[r2SCAN+rVV10] SiF2 on α-cristobalite SiO2(101) with 4.9 single silanols per nm², coverage 0.61 per nm², reacted: SiOHF2 (with OH from the surface, on Si) (remark: this method missed its lab check; other products may be lower): reactive adsorption energy from the gas (negative if exothermic) = -1.88 eV